DFT-HSE06 gives Rb2GeBr3Cl2I in P1 (remark: doubtful: it includes the strain energy of another functional's geometry) an energy relative to the Cm ordering with 60% unlike pairs of 4.833 meV per atom.